Calculated properties

We ran OFR2 on the point defect Fe_Mn in Mn₂B (I4/mcm, no. 140) (1 in 16) (remark: doubtful) and found that its average DOS within approximately ±0.4 eV of the Fermi level is 0.714 states/eV per atom, its spin polarization P close to the Fermi level is -5.90 %, its net magnetic moment of the simulation cell (spin only) is 0.377 Bohr magnetons and its highest spin moment of any atom is 1.723 Bohr magnetons.
When Ti₃Zr₃Ge₂Si (P31m, no. 157) is calculated with r²SCAN+SOC, the average DOS within approximately ±0.4 eV of the Fermi level is 0.651 states/eV per atom.
We ran r²SCAN on the neutral point defect v_Sr in CoY₂LaSr (P4/mmm, no. 123) (30-atom cell, from the pure elements) and found that its ΔEf is 1.15 eV.
When the La₅P₄S(1 1 0) surface (I4/mmm, no. 139) (11.9 Å film) is calculated with HSE06 (remark: doubtful: it includes the strain energy of another functional's geometry), the surface energy γ is 0.63 J/m².
We ran r²SCAN on the point defect Nb_W (next to 9 Al and 3 Cu) in Al₈CuAgW₂ (P312, no. 149) (1 in 6) and found that its average DOS within approximately ±0.4 eV of the Fermi level is 0.494 states/eV per atom.
We ran r²SCAN on the TlAgO₂(11-20) surface (R-3m, no. 166) (3.4 Å film) and found that its ionisation energy is 5.68 eV.
When the Mo₂C(10-10) surface (P-31m, no. 162) (9.0 Å film) is calculated with PBEsol, the workfunction is 4.51 eV. Measurements on Mo2C (phase not stated) find a work function of 4.74 eV.
We ran r²SCAN+D3(BJ)-ATM on a two-dimensional structure of ZrSHBr (R3m, no. 160) (1 layer) and found that its formation enthalpy is -1.45 eV/atom.
When InAgCdMgS₄ (Cm, no. 8) is calculated with r²SCAN, the Debye temperature (elastic) is 230.5 K.
We ran MS-PBEl on Ga₄Au₃Ba₂Ge (C222, no. 21) and found that its average DOS within approximately ±0.4 eV of the Fermi level is 0.477 states/eV per atom.
When S substituting for O in a sheet of LaOAt (1 in 8) is calculated with HSE06, the EA is 2.35 eV.
When the RuTa₈(1 1 0) surface (I4/mmm, no. 139) (13.8 Å film) is calculated with BEEF-vdW, the workfunction is 5.00 eV.
We ran PBEsol on AuO (C2/c, no. 15) and found that its average DOS within approximately ±0.4 eV of the Fermi level is 0.259 states/eV per atom.
When the (10-10) surface of Rh2Ga2Ge (P-3m1) (14.3 Å film) is calculated with r²SCAN+D3(BJ)-ATM, the surface energy γ is 1.72 J/m².
When the neutral point defect Al_Rh in Al₄Pd₂RhLa (R-3m, no. 166) (32-atom cell, from the pure elements) is calculated with WC (remark: doubtful: it includes the strain energy of another functional's geometry), the ΔEf is 2.10 eV.
We ran PET-MAD-S 1.6 (machine-learned potential) on Ag₂Ta₃ (I4/mmm, no. 139) and found that its lowest optical-branch frequency at the BZ center (negative for an imaginary mode) is 92.56 cm-1.
We ran LDA+SOC on the Ti₅Ge(0 1 0) surface (Cmmm, no. 65) (12.7 Å film) and found that its workfunction is 4.77 eV.
When the (100) surface of La2AlSi (P21/m) (17.5 Å film) is calculated with OFR2, the average DOS within approximately ±0.2 eV of the Fermi level is 1.130 states/eV per atom.
When the neutral point defect Hf_Pd in Al₂Ni₃PdHf₂ (P3m1, no. 156) (32-atom cell) is calculated with mBEEF, the average DOS within approximately ±0.4 eV of the Fermi level is 0.546 states/eV per atom.
When the SnPd(1 1 0) surface (Pnma, no. 62) (9.9 Å film) is calculated with PET-MAD-S 1.6 (machine-learned potential), the surface energy γ is 1.15 J/m².
When In₃MgCa₃Sr (R3m, no. 160) is calculated with mBEEF (remark: doubtful: it includes the strain energy of another functional's geometry), the formation enthalpy is -0.43 eV/atom.
We ran HSE06 on the point defect P_S (5-fold site) in ZrBa₆S₈ (Fm-3m, no. 225) (1 in 16) and found that its calculated largest gap near EF is 1.791 eV, its calculated energy gap between occupied and unoccupied states is 0.000 eV, its net magnetic moment of the simulation cell (spin only) is 1 Bohr magnetons and its highest spin moment of any atom is 0.537 Bohr magnetons.
We ran WC on the MoWSiGe₃(0 1 0) surface (Cm, no. 8) (9.8 Å film) and found that its workfunction is 4.62 eV.
When a two-dimensional structure of MoCu₂Cl₆ (R3, no. 146) (1 layer) is calculated with r²SCAN+D3(BJ), the formation enthalpy is -0.85 eV/atom.